DFT results

Calculations on Al4ScYN6 [Pm, #6] with PW91 (remark: doubtful: it includes the strain energy of another functional's geometry) yield a formation energy referenced to the P2/m phases of YSc5N6 and YAl5N6 of 84.00 meV per atom.